First-principles data

[DFT (r2SCAN)] wurtzite aluminum nitride [P6_3mc], Ba dopant on an Al site (Ba(Al)), in the q = -1 charge state: on-site force constant of Ba (softest direction) = 16.1 eV/Å², on-site force constant of Ba (intermediate direction) = 16.1 eV/Å², on-site force constant of Ba (stiffest direction) = 18.1 eV/Å²
[DFT (PBEsol)] α-alumina [R-3c], Ba dopant on an Al site (Ba(Al)), q = -1, with off-site relaxation of the barium atom: on-site force constant of Ba (softest direction) = 14.2 eV/Å², on-site force constant of Ba (intermediate direction) = 31.4 eV/Å², on-site force constant of Ba (stiffest direction) = 31.4 eV/Å²